DFT results

r2SCAN+rVV10 run on P4/mmm CoPt(001) on Fm-3m ScS(100) finished: work of separation W_sep = 2.90 J m⁻², closest atomic contact across the interface = 2.83 angstrom, work function of CoPt minus that of ScS = 2.44 eV
r2SCAN+rVV10 run on hexagonal Mg(10-11)/tetragonal LaCuOS(101) (remark: this method failed a lab check: work of separation) finished: work of separation W_sep = 1.03 J m⁻²
r2SCAN+rVV10 run on monoclinic Co2Al9(101)/monoclinic Ir4Si5(100) finished: work of separation W_sep = 3.26 J m⁻², closest atomic contact across the interface = 2.19 angstrom, work function of Co2Al9 minus that of Ir4Si5 = -0.513 eV
r2SCAN+rVV10 run on hexagonal VP(10-10)/fcc Au(110), fit 2 finished: work of separation W_sep = 2.06 J m⁻², closest atomic contact across the interface = 2.44 angstrom, work function of VP minus that of Au = -0.166 eV
r2SCAN+rVV10 run on cubic ZrMo2(100)/tetragonal ZrSiSe(001) finished: work of separation W_sep = 2.23 J m⁻², closest atomic contact across the interface = 2.60 angstrom, work function of ZrMo2 minus that of ZrSiSe = -1.14 eV
r2SCAN+rVV10 run on Pm-3m ScPd3(100) on Pm-3m BaSnO3(100) (remark: this method failed a lab check: work of separation) finished: work of separation W_sep = 2.64 J m⁻²
r2SCAN+rVV10 run on cubic LuRh2(110)/B2 HoMg(110) finished: work of separation W_sep = 3.57 J m⁻², closest atomic contact across the interface = 2.51 angstrom, work function of LuRh2 minus that of HoMg = 0.508 eV
r2SCAN+rVV10 run on hexagonal Pt2Ge(10-11)/cubic TiN(100) finished: work of separation W_sep = 1.85 J m⁻², closest atomic contact across the interface = 2.05 angstrom, work function of Pt2Ge minus that of TiN = 2.27 eV
r2SCAN+rVV10 run on rutile CoF2(100)/trigonal CaMg2Bi2(0001) finished: work of separation W_sep = 0.969 J m⁻², closest atomic contact across the interface = 1.86 angstrom, interface dipole Δ = 1.03 eV
r2SCAN+rVV10 run on α-CdP2(100)/palmierite-type Sr3V2O8(01-15), fit 2 finished: work of separation W_sep = 0.653 J m⁻², closest atomic contact across the interface = 2.27 angstrom, interface dipole Δ = 0.616 eV
r2SCAN+rVV10 run on tetragonal Ni2B(110)/hexagonal Ru(0001), fit 2 finished: work of separation W_sep = 4.55 J m⁻², closest atomic contact across the interface = 2.34 angstrom, work function of Ni2B minus that of Ru = -0.345 eV
r2SCAN+rVV10 run on Ia-3 Y2O3(110) on Fm-3m Cs2SnCl6(110) finished: work of separation W_sep = 0.303 J m⁻², closest atomic contact across the interface = 2.77 angstrom, interface dipole Δ = -0.659 eV
r2SCAN+rVV10 run on P-6m2 MoP(10-10) on R-3m LaCuO2(01-12) (remark: this method failed a lab check: work of separation) finished: work of separation W_sep = 1.30 J m⁻²
r2SCAN+rVV10 run on hexagonal Re(0001)/orthorhombic Sb2Se3(100) (remark: this method failed a lab check: work of separation) finished: work of separation W_sep = 1.91 J m⁻²
r2SCAN+rVV10 run on hexagonal CdSe(10-10)/monoclinic Y2SiO5(10-1) finished: work of separation W_sep = 0.654 J m⁻², closest atomic contact across the interface = 2.22 angstrom, interface dipole Δ = 0.419 eV
r2SCAN+rVV10 run on fcc Pt(111)/TiSi2(001) (Fddd) finished: work of separation W_sep = 5.19 J m⁻², closest atomic contact across the interface = 2.34 angstrom, work function of Pt minus that of TiSi2 = 2.25 eV